1. a-C:H with 36 at.% H (modeled as C₉₆H₅₄), one CO2 molecule, min.-energy site, 1 cell, d(center–nearest atom) = 2.05 Å in pristine glass, min. contact d(O···H) = 2.27 Å: PBE0-D3(BJ) on r2SCAN+rVV10 geometries (remark: not checked against measurements; the glass is a bond-switching model; for the intact gas, which may also react with the glass) insertion energy (from the gas phase, negative when bound) 0.23 eV
2. an extra Sn atom in amorphous SiO2, charge +2, Fermi level at mid-gap, mean over cells' lowest sites: DFT (r2SCAN) (remark: not checked against measurements; a learned potential made the glass) E_sol (ref. bulk Sn) 2.83 eV, E_sol vs. isolated Sn atom -0.30 eV
3. CoSi2 (space group Fm-3m), W on Si's site, rich limits set by the pure elements or spontaneous vacancies, ignoring other compounds: PBEsol on r2SCAN geometries (remark: not checked against measurements) solution energy of W under Co-rich conditions, relative to bulk W 0.28 eV, solution energy of W under Si-rich conditions, relative to bulk W 1.15 eV
4. Ru atom inserted into amorphous HfAl₂O₅, charge state -1, EF at midgap, averaged over the lowest-energy site of each cell: r2SCAN+rVV10 on r2SCAN geometries (remark: not checked against measurements; a learned potential made the glass; the glass settled further in some cells) E_sol (ref. bulk Ru) 4.46 eV, E_sol vs. isolated Ru atom -2.21 eV
5. an extra Al atom in amorphous SiOₓ with x = 1.75, charge +2, Fermi level at mid-gap, mean over cells' lowest sites: r2SCAN+rVV10 on r2SCAN geometries (remark: not checked against measurements; the glass is a bond-switching model) E_sol (ref. bulk Al) 4.06 eV, E_sol vs. isolated Al atom 0.33 eV
6. extra Al atom in OSG (SiCOH) in which one quarter of the bridges are CH₂, charge state +1, EF at midgap, averaged over the lowest-energy site of each cell: DD-PBE0 on r2SCAN geometries (remark: not checked against measurements; the glass is a bond-switching model) E_sol vs. isolated Al atom -2.84 eV
7. cubic TiC (space group Fm-3m, cubic), hydrogen trapped by the carbon vacancy, hydrogen absorbed from gaseous H₂ at a site bordered by 6 Ti, counting the cost of creating the vacancy by moving one C to its elemental phase: r2SCAN+rVV10 on rescaled r2SCAN geometries (remark: not checked against measurements) E_sol (no ZPE) -0.11 eV, impurity solution energy after r2SCAN zero-point correction -0.10 eV
8. tetragonal CuAl₂ (space group I4/mcm, tetragonal), Li-for-Al substitution (Li_Al), rich limits from the elemental reference phases or the onset of spontaneous vacancy formation, neglecting secondary compound phases: PBEsol on r2SCAN geometries (remark: not checked against measurements) solution energy of Li under Cu-rich conditions, relative to bulk Li -0.12 eV, solution energy of Li under Al-rich conditions, relative to bulk Li 0.14 eV
9. amorphous hydrogenated silicon carbonitride (a-SiCN:H) containing 21 at.% hydrogen (Si₄₆N₃₂C₂₆H₂₈ model), one CO molecule, min.-energy site, 1 cell, d(center–nearest atom) = 2.35 Å in pristine glass, min. contact d(C···H) = 2.28 Å: rev-vdW-DF2 on r2SCAN+rVV10 geometries (remark: not checked against measurements; the glass is a bond-switching model; for the intact gas, which may also react with the glass) insertion energy (from the gas phase, negative when bound) -0.16 eV
10. Sb atom inserted into amorphous Si₂N₂O, charge state +1, EF at midgap, averaged over the lowest-energy site of each cell: r2SCAN+rVV10 on r2SCAN geometries (remark: not checked against measurements; a learned potential made the glass; the guest binds to a flaw of the glass in some cells) E_sol (ref. bulk Sb) 2.52 eV, E_sol vs. isolated Sb atom -0.27 eV
11. orthorhombic Mo₂C (space group Pbcn, orthorhombic), interstitial H (Hᵢ), most stable position, H coordination: 6 Mo + 2 C, H source: H₂(g): RPBE on rescaled r2SCAN geometries (remark: not checked against measurements) E_sol (no ZPE) 0.32 eV, impurity solution energy after r2SCAN zero-point correction 0.32 eV
12. an extra Cu atom in amorphous Ta75Si25, relaxed from the largest voids, mean over sites: DFT (r2SCAN) (remark: not checked against measurements; a learned potential made the glass) E_sol (ref. bulk Cu) 0.76 eV